Computed values

At the time-dependent r2SCAN level, MoAl3B8 (Cmmm) shows a TDDFT principal electron energy-loss peak position of 23.2 eV. At the time-dependent LDA level, ThLi2Cl6 (C2/m, no. 12) shows a TDDFT principal electron energy-loss peak position of 23.2 eV. At the time-dependent r2SCAN level, molybdenum monoboride (Pnma, no. 62) shows a TDDFT principal electron energy-loss peak position of 25.9 eV. At the time-dependent LDA level, nickel carbodiimide (P63/mmc, no. 194) shows a TDDFT principal electron energy-loss peak position of 23.9 eV. At the time-dependent LDA level, CrLi2Cl6 (P312, no. 149) shows a TDDFT principal electron energy-loss peak position of 23.1 eV. At the time-dependent LDA level, Mg2SrCl6 (P-31m, no. 162) shows a TDDFT principal electron energy-loss peak position of 20.3 eV. At the time-dependent r2SCAN level, KLiAl2S4 (I-4) shows a TDDFT principal electron energy-loss peak position of 17.7 eV. At the time-dependent LDA level, Al2Mg3O6 (C2/m, no. 12) shows a TDDFT principal electron energy-loss peak position of 23.9 eV. According to time-dependent LDA, Al3BS6 (P1, no. 1) has a TDDFT principal electron energy-loss peak position of 19.5 eV. According to time-dependent r2SCAN, MgLi2SiS4 (Pmn21, no. 31) has a TDDFT principal electron energy-loss peak position of 18.0 eV. According to time-dependent LDA, ordered W0.8Mo0.2 (I4/m, no. 87) has a TDDFT principal electron energy-loss peak position of 25.3 eV. According to time-dependent LDA, Rb2GeCl6 (Fm-3m, no. 225) has a TDDFT principal electron energy-loss peak position of 22.7 eV. At the time-dependent r2SCAN level, AlMgLa3Se7 (P63, no. 173) shows a TDDFT principal electron energy-loss peak position of 16.5 eV. At the time-dependent r2SCAN level, Li4SCl2 (R-3m) shows a TDDFT principal electron energy-loss peak position of 18.3 eV. At the time-dependent LDA level, Li2CS3 (C2/c, no. 15) shows a TDDFT principal electron energy-loss peak position of 18.3 eV. At the time-dependent r2SCAN level, W2Os5BeB2 (P4/mbm) shows a TDDFT principal electron energy-loss peak position of 28.7 eV. At the time-dependent LDA level, RaPH (P4/nmm, no. 129) shows a TDDFT principal electron energy-loss peak position of 21.6 eV. At the time-dependent LDA level, magnesium sulphide (F-43m, no. 216) shows a TDDFT principal electron energy-loss peak position of 16.0 eV. According to time-dependent LDA, AlKRb2Cl6 (Fm-3m, no. 225) has a TDDFT principal electron energy-loss peak position of 21.9 eV. According to time-dependent LDA, CrCl2 (P42/mnm) has a TDDFT principal electron energy-loss peak position of 22.0 eV. At the time-dependent LDA level, dimolybdenum carbide (P-31m, no. 162) shows a TDDFT principal electron energy-loss peak position of 25.5 eV. At the time-dependent r2SCAN level, WAl2N4 (Fd-3m, no. 227) shows a TDDFT principal electron energy-loss peak position of 24.8 eV. According to time-dependent LDA, RaH2 (P4/nmm, no. 129) has a TDDFT principal electron energy-loss peak position of 23.2 eV. According to time-dependent LDA, Pt4OsTaSi (P4/mmm, no. 123) has a TDDFT principal electron energy-loss peak position of 27.9 eV.